Within r2SCAN meta-GGA, YbThC2H2 (Cm) is found to have a formation energy of -0.50 eV/atom. Within r²SCAN's bands with HSE06's correction to the gap (without spin-orbit coupling), LiBeSi₂P (No. 156) (temperature: 300, carriers: holes, doping: 19) is found to have a theoretical band gap of the bands used of 1.31 eV. Within r2SCAN meta-GGA, barium indium tantalate (No. 225) (remark: without LO-TO splitting) is found to have a highest zone-center phonon frequency of 817 cm-1. BaRhH (No. 123) was studied in r²SCAN+rVV10, where its spin polarisation of the current, negative for the minority spin equals 0.0 %, its root-mean-square Fermi velocity equals 4.13 10⁵ m/s, its lowest plasma frequency of any direction equals 0.74 eV, its resistivity times mean free path equals 157.8 10⁻¹⁶ Ω m², its resistivity times mean free path, along the best axis equals 124.2 10⁻¹⁶ Ω m² and its resistivity times mean free path, along the worst axis equals 343.5 10⁻¹⁶ Ω m². Bi₃O₂S₃ (No. 139) was studied in r²SCAN+rVV10, where its formation energy equals -0.84 eV/atom. CaMgPd₅ (No. 119) was studied in r2SCAN meta-GGA, where its net magnetic moment equals 0.00 μB/atom. MoRuBe2 (Fm-3m) was studied in GGA-PBE, where its formation energy equals 0.03 eV/atom. Ba2BiScO5 (I4mm) was studied in DD-r²SCANH with spin-orbit coupling, where its theoretical band gap equals 4.42 eV. Within GGA-PBEsol, Lu₃ScSb₂ (No. 115) is found to have a volume of 24.5 Å³/atom. Within HSE06 hybrid DFT, CaCuP (P63/mmc) is found to have a theoretical least direct gap of 1.52 eV, a density of 4.01 g/cm³ and an energy above competing phases of -143 meV/atom. Within r²SCAN+rVV10, K₄BaP₂ (No. 160) is found to have a density of 2.53 g/cm³, an energy above competing phases of 5 meV/atom and a cohesive energy of 2.45 eV/atom. Pb₂(BO₃)Br (No. 150) was studied in r²SCAN+rVV10, where its volume equals 20.3 Å³/atom.